[r2SCAN+rVV10] free-standing (011̄1) film of 6 cation layers cut from hexagonal (P-3m1) La₂O₃, indexing cell 3.9 × 3.9 × 6.1 Å, surface cell 2×1, NH₃ coverage per face: 3 per 55 Å² (remark: not checked against measurements): mean Bader charge of OH bound to 3 cations (at the surface) = -0.78 e